1. amorphous ternary oxide containing indium and zinc in a mole ratio of 2 to 1, In atom (with a share of the trapped electrons; neighbours O at 2.16, 2.17 and 2.19 Å; H at 1.91 Å; nearest metal In at 2.91 Å; 1.56 Å from the defect) at an O vacancy with one H 2.5 Å away (charge -1; as H on metal; the missing O was bonded to 4 In; the metals nearest to the vacant site are In at 1.6 Å, In at 1.9 Å, In at 2.4 Å, In at 2.6 Å and Zn at 3.6 Å): r2SCAN (remark: not checked against measurements; a learned potential made the glass; it may ionize in a larger cell; metals trap two of the electrons, and in HSE06 such forms are almost never as stable as charge +1; without the cell's charged background, about 0.2 eV higher per unit of positive charge; with the core hole its sign may differ) initial-state In 1s binding-energy shift (relative to its element's mean in the defect-free film) 0.28 eV, initial-state In 1s binding-energy shift (relative to the same atom without the defect) 0.52 eV